LDA predicts that Al substituting for Zn in ZnNi2Se4 (space group I41/amd) (1 in 4) has a N(E) within ~0.4 eV of E_F of 0.627 states/eV per atom.
r²SCAN gives Au replacing Pt (next to 3 Ni and 9 Pt) in Co-Pt-Ni compound Co2Pt3Ni2 (space group R3m) (x_Au = 16.7%) a N(E) within ~0.4 eV of E_F of 0.938 states/eV per atom, a spin polarization around the Fermi energy of -65.81 %, a M_tot per cell of 12.47 μB and a maximum local spin moment of 2.048 μB.
HSE06 predicts that a neutral vacant Se site (site 2 of 2) in FeCo2NiSe6 (iron cobalt nickel selenide) (space group R3) (cell size N_atoms = 30) has a N(E) within ~0.4 eV of E_F of 0.204 states/eV per atom, a spin polarization around the Fermi energy of 75.34 %, a M_tot per cell of 12.02 μB and a maximum local spin moment of 3.084 μB.
r²SCAN predicts that the Nb-W-Mo compound Nb3W3Mo (space group Cm) has a N(E) within ~0.4 eV of E_F of 0.597 states/eV per atom.
HSE06 gives the Ti-Ta-Sn compound TiTaSn4 (space group I4/mcm) a N(E) within ~0.4 eV of E_F of 0.429 states/eV per atom.
rVV10 gives I substituting for Se (site 4 of 7) in NbW3Se7Te (space group P3m1) (1 in 21) a N(E) within ~0.4 eV of E_F of 0.244 states/eV per atom.
r²SCAN predicts that Ag substituting for Ir (11-fold site) in Sc2Hf2Ir3 (space group R-3m) (1 in 21) has a N(E) within ~0.4 eV of E_F of 0.348 states/eV per atom.
HSE06 gives a neutral Y-on-Al antisite defect in Y-Nb-Al compound YNb2Al4 (space group I4/mmm) (cell size N_atoms = 28) (remark: doubtful: the average over energy may be far from the value at the Fermi level itself, and can even change the other way) a N(E) within ~0.4 eV of E_F of 0.442 states/eV per atom.
HSE06 gives Rh5Co8Ni3 (space group P3m1) (remark: doubtful: the cell isn't fully relaxed) a N(E) within ~0.4 eV of E_F of 0.448 states/eV per atom, a spin polarization around the Fermi energy of -30.81 % and a maximum local spin moment of 2.261 μB.
r²SCAN predicts that Rh substituting for Co (site 1 of 3) in UCo3 (space group C2/m) (1 in 27) has a N(E) within ~0.4 eV of E_F of 1.473 states/eV per atom.
OFR2 gives Ni replacing Fe in Sc-Fe-Al compound ScFeAl5 (space group P4/mmm) (substituted fraction x = 1/4) a N(E) within ~0.4 eV of E_F of 0.387 states/eV per atom.
r²SCAN gives a neutral H interstitial in RhPd3Te6 (rhodium palladium telluride) (space group R3) (cell size N_atoms = 30) a N(E) within ~0.4 eV of E_F of 0.501 states/eV per atom.
PBEsol predicts that a neutral vacant C site in Zr2TaC2 (zirconium tantalum carbide) (space group C2/c) (cell size N_atoms = 30) has a N(E) within ~0.4 eV of E_F of 0.451 states/eV per atom.
PBEsol predicts that Mn replacing Ni (site 2 of 2) in TiWNi2Si2 (titanium tungsten nickel silicide) (space group P21/m) (substituted fraction x = 1/8) has a N(E) within ~0.4 eV of E_F of 0.589 states/eV per atom.
r²SCAN-L gives the Au-Al compound AuAl7 (space group Fm-3m) (remark: doubtful) a N(E) within ~0.4 eV of E_F of 0.353 states/eV per atom.
HSE12s predicts that Ga substituting for Zn in Ba4Au3Zn (space group Pmm2) (1 in 4) has a N(E) within ~0.4 eV of E_F of 0.658 states/eV per atom.
PBEsol predicts that HfCrAlC (hafnium chromium aluminum carbide) (space group P-6m2) has a N(E) within ~0.4 eV of E_F of 0.637 states/eV per atom, a spin polarization around the Fermi energy of 17.83 % and a maximum local spin moment of 1.159 μB.
r²SCAN gives Ga replacing Al (next to 2 Al, 4 B and 8 Ru) in Ru4Al3B2 (ruthenium aluminum boride) (space group P4/mmm) (substituted fraction x = 1/12) a N(E) within ~0.4 eV of E_F of 0.264 states/eV per atom.
r²SCAN gives Ca replacing Y (12-fold site) in Y2Pt5Si2 (yttrium platinum silicide) (space group P4/mmm) (substituted fraction x = 1/8) a N(E) within ~0.4 eV of E_F of 0.375 states/eV per atom.
PBEsol predicts that InAl2PSb2 (space group Cm) has a N(E) within ~0.4 eV of E_F of 0.071 states/eV per atom.
optB88-vdW gives the Nb-V-Ni compound NbV5Ni2 (space group P-4m2) a N(E) within ~0.4 eV of E_F of 1.341 states/eV per atom.
r²SCAN predicts that Ba7GaBi2O2 (barium gallium bismuth oxide) (space group I4/mmm) has a N(E) within ~0.4 eV of E_F of 0.458 states/eV per atom.
WC gives Zr4SnC2Sb (space group Amm2) a N(E) within ~0.4 eV of E_F of 0.444 states/eV per atom.
HSE06 predicts that Be substituting for Al in Ta2AlC MAX phase (space group P63/mmc) (12.5% Be) has a N(E) within ~0.4 eV of E_F of 0.251 states/eV per atom.
r²SCAN gives Ni replacing Ir (site 1 of 3) in Ta-Ir compound Ta3Ir5 (space group Cmmm) (substituted fraction x = 1/20) a N(E) within ~0.4 eV of E_F of 0.661 states/eV per atom.
r²SCAN gives a neutral vacant Br site in SmBi2O4Br (space group P4/mmm) (cell size N_atoms = 32) a N(E) within ~0.4 eV of E_F of 0.382 states/eV per atom, a spin polarization around the Fermi energy of 93.70 %, a M_tot per cell of 20.77 μB and a maximum local spin moment of 5.117 μB.
PBEsol gives the Nb-Bi compound Nb3Bi (space group Pm-3n) a N(E) within ~0.4 eV of E_F of 0.665 states/eV per atom.
HISS gives A15 Ta3Au a N(E) within ~0.4 eV of E_F of 0.800 states/eV per atom.
PBEsol predicts that HfRe3S4Te4 (space group R3m) has a N(E) within ~0.4 eV of E_F of 0.459 states/eV per atom.
r²SCAN gives O replacing N in Fe3PtN (iron platinum nitride) (space group R-3m) (substituted fraction x = 1/7) a N(E) within ~0.4 eV of E_F of 0.684 states/eV per atom, a spin polarization around the Fermi energy of -74.69 %, a M_tot per cell of 61.06 μB and a maximum local spin moment of 2.882 μB.
HSE06 predicts that the Ag-Au-In compound Ag3AuIn8 (space group P422) (remark: doubtful) has a N(E) within ~0.4 eV of E_F of 0.311 states/eV per atom.
BEEF-vdW predicts that Ca replacing Co in D019 MoCo3 (substituted fraction x = 1/18) has a N(E) within ~0.4 eV of E_F of 0.997 states/eV per atom, a spin polarization around the Fermi energy of -2.87 %, a M_tot per cell of 3.854 μB and a maximum local spin moment of 0.485 μB.